DFT results

- VW₃ (space group Immm): HSEsol+SOC computed electronic band gap 0.00 eV
- Ti₄AsSiN₂ (space group P6̄m2), lattice fixed to that of Ti₄AuSiN₂: r2SCAN computed electronic band gap 0.00 eV